Within SevenNet-l3i5+D3(BJ) (machine-learned potential), a sheet of TiP$_{2}$O$_{6}$F$_{2}$ (P$\bar{3}$m1, No. 164) (layer number N = 1) is found to have a cleavage energy of 0.34 J/m^2.